Computed values

MgHgTe₂ (R3m), temperature: 300 by HSE → κL along the highest-κL direction (BTE, HSE06, 300 K) 2.77 W/m-K, κL,avg (300 K, isotopically pure, BTE, HSE06) 2.55 W/m-K, fractional four-phonon scattering rate Γ4/Γ_tot of heat-carrying phonons at 300 K from the HSE06 Boltzmann transport equation (BTE) 28.1 %, phonon MFP at 50% of cumulative κL at 300 K from the HSE06 Boltzmann transport equation 51.8 nm, lattice thermal conductivity along the a axis at 300 K from the Boltzmann transport equation with HSE06 2.77 W/m-K, κ_lat along the b axis at 300 K from the phonon Boltzmann equation in HSE06 2.77 W/m-K
Ca₄MgZn(AsO₄)₄·4H₂O (P1̄) by HSE → κL along the highest-κL direction (BTE, HSE06, 300 K) 2.95 W/m-K
Ga₃AlP₄ (I4̄2m) by HSE → κL along the highest-κL direction (BTE, HSE06, 300 K) 58.77 W/m-K
Zn2GeS4 (I-4), temperature: 300 by HSE → κL along the highest-κL direction (BTE, HSE06, 300 K) 11.22 W/m-K, κL,avg (300 K, isotopically pure, BTE, HSE06) 11.51 W/m-K, fractional four-phonon scattering rate Γ4/Γ_tot of heat-carrying phonons at 300 K from the HSE06 Boltzmann transport equation (BTE) 6.6 %, phonon MFP at 50% of cumulative κL at 300 K from the HSE06 Boltzmann transport equation 149.4 nm, lattice thermal conductivity along the a axis at 300 K from the Boltzmann transport equation with HSE06 11.22 W/m-K, κ_lat along the b axis at 300 K from the phonon Boltzmann equation in HSE06 11.22 W/m-K
KVO₂(SeO₄)·H₂O (P2₁/c), temperature: 300 by HSE → κL along the highest-κL direction (BTE, HSE06, 300 K) 1.43 W/m-K, κL,avg (300 K, isotopically pure, BTE, HSE06) 1.20 W/m-K, fractional four-phonon scattering rate Γ4/Γ_tot of heat-carrying phonons at 300 K from the HSE06 Boltzmann transport equation (BTE) 24.0 %, phonon MFP at 50% of cumulative κL at 300 K from the HSE06 Boltzmann transport equation 7.8 nm, lattice thermal conductivity along the a axis at 300 K from the Boltzmann transport equation with HSE06 1.15 W/m-K, κ_lat along the b axis at 300 K from the phonon Boltzmann equation in HSE06 1.19 W/m-K
Sr₂ScSbO₆ (P2₁/c) by HSE → κL along the highest-κL direction (BTE, HSE06, 300 K) 3.83 W/m-K
ZnSn(BO3)2 (R-3) by HSE → κL along the highest-κL direction (BTE, HSE06, 300 K) 9.92 W/m-K
Mg2Zn3SeS4 (I-4m2), temperature: 300 by HSE → κL along the highest-κL direction (BTE, HSE06, 300 K) 15.91 W/m-K, κL,avg (300 K, isotopically pure, BTE, HSE06) 14.27 W/m-K, fractional four-phonon scattering rate Γ4/Γ_tot of heat-carrying phonons at 300 K from the HSE06 Boltzmann transport equation (BTE) 11.1 %, phonon MFP at 50% of cumulative κL at 300 K from the HSE06 Boltzmann transport equation 115.1 nm, lattice thermal conductivity along the a axis at 300 K from the Boltzmann transport equation with HSE06 15.91 W/m-K, κ_lat along the b axis at 300 K from the phonon Boltzmann equation in HSE06 15.91 W/m-K